First-principles data

HSE06 run on cubic scandium oxide, (Zr_Sc–Va_Sc) defect complex, ground-state configuration in each charge state (remark: not checked against measurements) finished: ΔV_rel (q = -2, E_F = E_V) = 9.3 Å³, relaxation volume (charge state -2, electron reservoir at the CBM) = 6.7 Å³, lowest (most negative or least positive) strain derivative of the formation energy among defect orientations, (001) biaxial tension, charge state -2, Fermi level at the valence band maximum = -124 meV/%, largest (most positive) strain derivative of the formation energy among defect orientations, (001) biaxial tension, charge state -2, Fermi level at the valence band maximum = -116 meV/%, dE_f/dε for uniaxial stress ∥ [110] (ε > 0 in tension, q = -2, E_F = E_VBM, min. over orientations) = -82 meV/%, max. dE_f/dε over orientations (uniaxial stress ∥ [110], tensile ε > 0, q = -2, E_F = E_VBM) = -7 meV/%
r2SCAN run on Al8Mo3 (space group #12), (C_i–Va_Al) defect complex, Al vacancy on Wyckoff 4i, NN Al at 2.68 Å, β = 101° (remark: it's magnetic in only some functionals) finished: relaxation volume in a 220-site supercell = 3.0 Å³, shortest defect–Mo distance = 1.95 Å, separation between the C defect and the vacancy center = 1.88 Å
r2SCAN run on TaSi2 (tantalum disilicide) (space group #180), V_Si–N complex, nitrogen with 1 Si and 2 Ta in its coordination shell (remark: rough, from a coarse k-mesh) finished: relaxation volume ΔV_rel = 2.5 Å³
PBEsol run on cubic zirconium nitride, point defect Pt_Zr (remark: not checked against measurements) finished: relaxation volume ΔV_rel = 4.2 Å³, lowest (most negative or least positive) strain derivative of the formation energy among defect orientations, (001) biaxial tension = -138 meV/%, max. slope of formation energy vs. (001) in-plane biaxial tensile strain across orientational variants of the defect = -102 meV/%, lowest slope of formation energy vs. tensile strain among defect orientations, uniaxial stress along [100] = -58 meV/%, strain derivative of the defect formation energy for uniaxial stress along [100] (tensile strain positive), maximum over defect orientations = -28 meV/%
HSE06 run on 4H-silicon carbide, (Al_Si–Si_C) defect complex, ground-state configuration in each charge state (remark: the pair may not be bound; not checked against measurements) finished: ΔV_rel (q = -1, E_F = E_V) = 18.6 Å³, relaxation volume (charge state -1, electron reservoir at the CBM) = 18.2 Å³, biaxial strain coefficient of the formation energy ((001) plane, tensile strain positive) in charge state -1, Fermi energy at the valence-band maximum = -484 meV/%, strain coefficient of the formation energy for uniaxial stress along [100], tension positive, charge state q = -1, E_F = VBM = -192 meV/%
DD-r2SCAN run on ZrSiO4 (zirconium silicate) (space group #141), (F_O–Va_O) defect complex, ground-state configuration in each charge state (remark: not checked against measurements) finished: ΔV_rel (q = +1, E_F = E_V) = -2.7 Å³, relaxation volume (charge state +1, electron reservoir at the CBM) = 1.6 Å³, biaxial strain coefficient of the formation energy ((001) plane, tensile strain positive) in charge state +1, Fermi energy at the valence-band maximum = 36 meV/%, dE_f/dε for uniaxial stress ∥ [100] (ε > 0 in tension, q = +1, E_F = E_VBM, min. over orientations) = -18 meV/%, max. dE_f/dε over orientations (uniaxial stress ∥ [100], tensile ε > 0, q = +1, E_F = E_VBM) = 53 meV/%
DD-r2SCAN run on hexagonal La2O3 (space group P-3m1), Ge on La's site next to N on O's site, in its lowest form at each charge (remark: not checked against measurements) finished: ΔV_rel (q = +3, E_F = E_V) = 5.3 Å³, relaxation volume (charge state +3, electron reservoir at the CBM) = 6.7 Å³
r2SCAN run on Al3Y (space group P63/mmc), interstitial N next to a vacancy of Y (remark: only metastable, as the same atoms are lower as a pair) finished: relaxation volume in a 288-site supercell = -6.5 Å³, shortest defect–Al distance = 1.87 Å, separation between the N defect and the vacancy center = 2.37 Å, Bader charge of the N defect atom = -2.40 e
r2SCAN run on zinc-blende GaP (space group F-43m), Se on P's site, in its lowest form at each charge (remark: not checked against measurements) finished: ΔV_rel (q = +1, E_F = E_V) = 7.8 Å³, relaxation volume (charge state +1, electron reservoir at the CBM) = 4.7 Å³, biaxial strain coefficient of the formation energy ((001) plane, tensile strain positive) in charge state +1, Fermi energy at the valence-band maximum = -49 meV/%, strain coefficient of the formation energy for uniaxial stress along [110], tension positive, charge state q = +1, E_F = VBM = -24 meV/%
HSE06 run on baddeleyite-type hafnium oxide, (Si_Hf–Ti_Hf) defect complex, ground-state configuration in each charge state (remark: not checked against measurements) finished: ΔV_rel (q = -1, E_F = E_V) = -0.5 Å³, relaxation volume (charge state -1, electron reservoir at the CBM) = -0.5 Å³
r2SCAN run on MgO (magnesium oxide), point defect Au_i, in the lowest-lying minimum on its diffusion path (remark: not checked against measurements) finished: ΔV_rel (q = +1, E_F = E_V) = 35.2 Å³, relaxation volume (charge state +1, electron reservoir at the CBM) = 45.0 Å³
r2SCAN run on ordered Hf0.5Zr0.5O2 (space group #7), (Sr_Hf–W_Hf) defect complex, ordered alloy, lowest-energy configuration for each charge state (remark: not checked against measurements) finished: ΔV_rel (q = -2, E_F = E_V) = 13.0 Å³, relaxation volume (charge state -2, electron reservoir at the CBM) = 8.8 Å³
r2SCAN run on TiSi2 (titanium disilicide) (space group #63), V_Ti–Cl complex, Cl adjacent to 8 Si (remark: rough, from a coarse k-mesh) finished: relaxation volume ΔV_rel = 13.6 Å³
DD-r2SCAN run on baddeleyite (zirconia), (Cl_O–La_Zr) defect complex, ground-state configuration in each charge state (remark: not checked against measurements) finished: ΔV_rel (q = -1, E_F = E_V) = 17.5 Å³, relaxation volume (charge state -1, electron reservoir at the CBM) = 17.2 Å³
r2SCAN run on beta-silicon nitride, (Ge_Si–Si_N) defect complex, ground-state configuration in each charge state (remark: not checked against measurements) finished: ΔV_rel (q = -1, E_F = E_V) = 12.8 Å³, relaxation volume (charge state -1, electron reservoir at the CBM) = 10.5 Å³, biaxial strain coefficient of the formation energy ((001) plane, tensile strain positive) in charge state -1, Fermi energy at the valence-band maximum = -271 meV/%, dE_f/dε for uniaxial stress ∥ [100] (ε > 0 in tension, q = -1, E_F = E_VBM, min. over orientations) = -232 meV/%, max. dE_f/dε over orientations (uniaxial stress ∥ [100], tensile ε > 0, q = -1, E_F = E_VBM) = 116 meV/%
r2SCAN run on cubic boron arsenide (space group #216), point defect Ta_i, in the lowest-lying minimum on its diffusion path (remark: a rival form or path lies close; not checked against measurements) finished: relaxation volume in charge state 0 = 23.6 Å³
DD-r2SCAN run on AlN (aluminum nitride), (Ge_Al–Ti_Al) defect complex, ground-state configuration in each charge state (remark: not checked against measurements) finished: ΔV_rel (q = -1, E_F = E_V) = 11.4 Å³, relaxation volume (charge state -1, electron reservoir at the CBM) = 4.4 Å³, biaxial strain coefficient of the formation energy ((001) plane, tensile strain positive) in charge state -1, Fermi energy at the valence-band maximum = -288 meV/%, dE_f/dε for uniaxial stress ∥ [100] (ε > 0 in tension, q = -1, E_F = E_VBM, min. over orientations) = -107 meV/%, max. dE_f/dε over orientations (uniaxial stress ∥ [100], tensile ε > 0, q = -1, E_F = E_VBM) = -100 meV/%
DD-r2SCAN run on cassiterite (tin dioxide), vanadium atom occupying a Sn lattice site, ground-state configuration in each charge state (remark: not checked against measurements) finished: relaxation volume in charge state 0 = -6.9 Å³
r2SCAN run on Si (silicon), (Au_Si–F_i) defect complex, ground-state configuration in each charge state finished: ΔV_rel (q = +1, E_F = E_V) = 15.2 Å³, relaxation volume (charge state +1, electron reservoir at the CBM) = 12.4 Å³, lowest (most negative or least positive) strain derivative of the formation energy among defect orientations, (001) biaxial tension, charge state +1, Fermi level at the valence band maximum = -133 meV/%, largest (most positive) strain derivative of the formation energy among defect orientations, (001) biaxial tension, charge state +1, Fermi level at the valence band maximum = -108 meV/%, dE_f/dε for uniaxial stress ∥ [110] (ε > 0 in tension, q = +1, E_F = E_VBM, min. over orientations) = -117 meV/%, max. dE_f/dε over orientations (uniaxial stress ∥ [110], tensile ε > 0, q = +1, E_F = E_VBM) = 16 meV/%
r2SCAN run on Ni3Si (space group Pm-3m), interstitial Cl, another low site, Cl next to 6 Ni and 2 Si, host Ni displaced off the lattice sites, 1.24 Å from the nearest ideal Ni site (remark: rough, from a coarse k-mesh) finished: relaxation volume ΔV_rel = 25.1 Å³
HSE06 run on zinc-blende CdTe (space group F-43m), Ge on Cd's site, in its lowest form at each charge (remark: not checked against measurements) finished: relaxation volume in charge state 0 = 7.1 Å³, slope of the defect formation energy versus biaxial strain in the (001) plane (tensile positive) for charge state 0 = -12 meV/%, strain derivative of the defect formation energy under uniaxial tension along [110], charge state 0 = -6 meV/%
DD-r2SCAN run on alpha-quartz germanium dioxide (space group #152), (Al_Ge–H_i) defect complex, ground-state configuration in each charge state (remark: not checked against measurements) finished: relaxation volume in charge state 0 = 5.2 Å³, slope of the defect formation energy versus biaxial strain in the (001) plane (tensile positive) for charge state 0 = -20 meV/%, lowest slope of formation energy vs. tensile strain among defect orientations, uniaxial stress along [100], charge 0 = -24 meV/%, highest slope of formation energy vs. tensile strain among defect orientations, uniaxial stress along [100], charge 0 = 12 meV/%
HSE06 run on GaAs (gallium arsenide), (As_Ga–S_As) defect complex, ground-state configuration in each charge state finished: ΔV_rel (q = +1, E_F = E_V) = 5.1 Å³, relaxation volume (charge state +1, electron reservoir at the CBM) = 23.8 Å³, biaxial strain coefficient of the formation energy ((001) plane, tensile strain positive) in charge state +1, Fermi energy at the valence-band maximum = -26 meV/%, dE_f/dε for uniaxial stress ∥ [110] (ε > 0 in tension, q = +1, E_F = E_VBM, min. over orientations) = -65 meV/%, max. dE_f/dε over orientations (uniaxial stress ∥ [110], tensile ε > 0, q = +1, E_F = E_VBM) = 40 meV/%
r2SCAN run on TiC (titanium carbide) (space group #225), V_Ti–P complex, P coordinated to 4 C, host C in off-lattice positions (remark: rough, from a coarse k-mesh) finished: relaxation volume ΔV_rel = 2.7 Å³
HSE06 run on α-alumina, (Ge_Al–Hf_Al) defect complex, ground-state configuration in each charge state (remark: not checked against measurements) finished: ΔV_rel (q = -1, E_F = E_V) = 23.4 Å³, relaxation volume (charge state -1, electron reservoir at the CBM) = 15.2 Å³
DD-r2SCAN run on cubic indium oxide, (Mg_In–Va_In) defect complex, ground-state configuration in each charge state (remark: the pair may not be bound; not checked against measurements) finished: ΔV_rel (q = -3, E_F = E_V) = 4.9 Å³, relaxation volume (charge state -3, electron reservoir at the CBM) = -12.1 Å³
r2SCAN run on TiAlN2 (space group #141), V_N–P complex, phosphorus with 3 Al and 3 Ti in its coordination shell (remark: rough, from a coarse k-mesh) finished: relaxation volume ΔV_rel = 13.4 Å³
HSE06 run on GaN (gallium nitride), (Sn_Ga–Va_Ga) defect complex, ground-state configuration in each charge state (remark: not checked against measurements) finished: ΔV_rel (q = -2, E_F = E_V) = 8.9 Å³, relaxation volume (charge state -2, electron reservoir at the CBM) = -3.3 Å³, biaxial strain coefficient of the formation energy ((001) plane, tensile strain positive) in charge state -2, Fermi energy at the valence-band maximum = -182 meV/%, dE_f/dε for uniaxial stress ∥ [100] (ε > 0 in tension, q = -2, E_F = E_VBM, min. over orientations) = -62 meV/%, max. dE_f/dε over orientations (uniaxial stress ∥ [100], tensile ε > 0, q = -2, E_F = E_VBM) = -61 meV/%
DD-r2SCAN run on fluorite calcium fluoride, (Y_Ca–Va_F) defect complex, ground-state configuration in each charge state (remark: not checked against measurements) finished: relaxation volume in charge state 0 = 3.1 Å³, slope of the defect formation energy versus biaxial strain in the (001) plane (tensile positive) for charge state 0 = -26 meV/%, lowest slope of formation energy vs. tensile strain among defect orientations, uniaxial stress along [110], charge 0 = -10 meV/%, highest slope of formation energy vs. tensile strain among defect orientations, uniaxial stress along [110], charge 0 = -4 meV/%
r2SCAN run on Ti2N (dititanium nitride) (space group #136), Ar hopping between interstitial positions, at the highest-energy transition state for diffusion along [001], Ar coordinated by 8 Ti and 4 N (remark: rough, from a coarse k-mesh) finished: relaxation volume ΔV_rel = 12.9 Å³
r2SCAN run on Ni2Al3 (space group P-3m1), Br migration by the interstitial mechanism, at rest Br takes a site of Ni and pushes that atom out, at the highest saddle for diffusion in three dimensions, Br next to 5 Ni and 4 Al, host Al/Ni displaced off the lattice sites (remark: rough, from a coarse k-mesh) finished: relaxation volume ΔV_rel = 19.6 Å³
r2SCAN run on Al3Zr (zirconium trialuminide) (space group #139), (C_i–Va_Al) defect complex, vacancy on the 4d Al site, in a hole beside the vacant site, D023 structure finished: relaxation volume in a 200-site supercell = 8.3 Å³, shortest defect–Al distance = 1.98 Å, separation between the C defect and the vacancy center = 2.23 Å, Bader charge of the C defect atom = -2.78 e